First-principles data

methylated a-SiO2 representing SiOCH, with surface densities of 2.8 nm⁻² for Si-CH3 and 1.4 nm⁻² for OH, bis(ethylbenzene)molybdenum adsorbed, 1.45 nm² supercell, gas pressure 10 Pa; transition-state theory on r2SCAN+rVV10 (remark: not checked against measurements; one patch of a glass that a learned potential made; the slab may have a lower form); common logarithm of the fraction of sites occupied by the intact molecule at equilibrium at 250 °C, disregarding reactions -6.8
bare W(110), (cyclopentadienyl)tris(dimethylamido)hafnium adsorbed on a full inhibitor layer of HCOOH (bound by HCOOH → CHO2* + ½ H2; 7.4 per nm²), less one molecule per cell,, 1.48 nm² cell, gas at 10 Pa; transition-state theory on optB88-vdW//r2SCAN+rVV10 (remark: not checked against measurements; with estimated vibrations); common logarithm of the fraction of sites occupied by the intact molecule at equilibrium at 250 °C, disregarding reactions -4.8
amorphous Si3N4 with 4.3×10¹⁴ cm⁻² NH2 and 4.3×10¹⁴ cm⁻² NH, bis(cyclopentadienyl)ruthenium adsorbed on a full inhibitor layer of acetic acid (bound by AcOH + NH2* → C2H3O2* + NH3; 4.3 per nm²), 1.16 nm² supercell, gas pressure 10 Pa; transition-state theory on optB88-vdW//r2SCAN+rVV10 (remark: not checked against measurements; one patch of a glass that a learned potential made; the slab has a lower form; with estimated vibrations); common logarithm of the fraction of sites occupied by the intact molecule at equilibrium at 250 °C, disregarding reactions -4.2
clean (0001) surface of ruthenium, (1-ethyl-1,4-cyclohexadiene)(ethylbenzene)ruthenium adsorbed on a full inhibitor layer of 3-hexyne (bound by hexyne → C6H9* + ½ H2; 3.2 per nm²), less one molecule per cell,, 1.57 nm² supercell, gas pressure 10 Pa; transition-state theory on optB88-vdW//r2SCAN+rVV10 (remark: not checked against measurements; with estimated vibrations); common logarithm of the fraction of sites occupied by the intact molecule at equilibrium at 250 °C, disregarding reactions -7.8